According to transition-state theory on rev-vdW-DF2//r2SCAN+rVV10 (no better than guessing on published processes), the initial uptake of tricarbonyl(1,3-cyclohexadiene)ruthenium after the inhibitor acetylacetone (enol) (100 Pa; a full layer wherever it stays) on bare TiN(100) versus amorphous SiO2 with 4.1 OH per nm² (precursor at 10 Pa) (remark: this method missed its lab check on sticking probabilities; first steps on ideal surfaces, not a film's selectivity; one patch of a glass that a learned potential made; the limits are for a further step that takes 1 s or no time; the slab has a lower form; this approach missed its lab check on selectivity; uptake on SiO2 may be too low; uptake on TiN(100) may be too low) has a lower limit of log10 of the uptake rate on TiN(100) over that on SiO2 (150 °C) of -38.6, a lower limit of log10 of the uptake rate on TiN(100) over that on SiO2 (250 °C) of -31.4, a lower limit of log10 of the uptake rate on TiN(100) over that on SiO2 (350 °C) of -26.6, a upper limit of log10 of the uptake rate on TiN(100) over that on SiO2 (150 °C) of -29.2, a upper limit of log10 of the uptake rate on TiN(100) over that on SiO2 (250 °C) of -22.1 and a upper limit of log10 of the uptake rate on TiN(100) over that on SiO2 (350 °C) of -18.9.